compound; symmetry; method; ⟨V_Bader⟩(Cs) [Å³]; ⟨V_Bader⟩(Zn) [Å³]; ⟨V_Bader⟩(Cr) [Å³]; ⟨V_Bader⟩(S) [Å³]
Cs2ZnCrS4; Fddd; r²SCAN+rVV10; 38.2; 13.0; 10.4; 33.8